formula & symmetry & system & method & remark & result \\
\hline
Nb on W's site in free-standing monolayer 2H-WTe2 & - & - & r²SCAN+rVV10 & depends on the cell's size; such values missed their lab check & transition level above valence band (0/-1) 0.36 eV; transition level below conduction band (0/-1) 0.82 eV; transition level relative to the vacuum level (0/-1) -4.52 eV \\
monoclinic arsenic selenide & P2_1/c & Se-site C (CSe), Wyckoff position 4e, coordinated by 2 As at 2.41 Å on average & hybrid DFT (HSE06) & a lower state may be missing & transition level above valence band (0/-2) 1.69 eV; transition level below conduction band (0/-2) 0.37 eV \\